DFT results

CH3O* + NH3* → CH3OH* + NH2* on HfN(100) (Hf/N termination) was studied in r2SCAN+rVV10//rev-vdW-DF2 (remark: the same calculation in rev-vdW-DF2 missed its lab check; a lower minimum lies just before the saddle), where its activation barrier from the separately adsorbed reactants equals 1.04 eV.

the reaction Ru(tmm)(CO)3* + O* → Ru(CO)3* + CH2C(CH2)CH2O* on Ru(10-11) (tmm: trimethylenemethane) was studied in r2SCAN+rVV10//rev-vdW-DF2 (remark: the same calculation in rev-vdW-DF2 missed its lab check; only an estimate, as no saddle converged), where its activation barrier from the separately adsorbed reactants equals 1.79 eV.

Within r2SCAN+rVV10//rev-vdW-DF2, the reaction Rh(acac)3* + H* → Rh(acac)2* + Hacac* on Rh(211) precovered with 10.1 H per nm² (1.78 nm² cell, Hacac: acetylacetone (enol), acac: acetylacetonate) (remark: the same calculation in rev-vdW-DF2 missed its lab check on clean surfaces' barriers; the energy of spin polarization is rev-vdW-DF2's; the barrier may be too low, as DFT didn't follow the whole path; a lower path may have been missed; only an estimate, as no saddle converged; the slab's lower magnetic state isn't used) is found to have an activation barrier from the separately adsorbed reactants of 2.16 eV.

the reaction IrCp(CO)2* + O* → Ir(CO)2* + cyclo[CH(O)CHCHCHCH]* on Ir(111) precovered with 7.4 O per nm² (lateral cell area: 1.61 nm²) was studied in rev-vdW-DF2 (remark: this method missed its lab check on clean surfaces' barriers; the barrier may be far too high, as the path may not begin at the reactant's lowest pose; the barrier may be too low, as DFT didn't follow the whole path; a lower path may have been missed; DFT didn't follow the whole path), where its activation barrier from the separately adsorbed reactants equals 2.63 eV.